compound & system & functional & remark & transition level above valence band (+4/+3) [eV] & transition level below conduction band (+4/+3) [eV] & transition level above valence band (+3/+2) [eV] & transition level below conduction band (+3/+2) [eV] \\
\hline
M-LiTa$_{3}$O$_{8}$ & $\mathrm{Ta_{Li}}$ center & r2SCAN with HSE06 band edges & further charges may be stable & 4.10 & 0.84 & 4.19 & 0.75 \\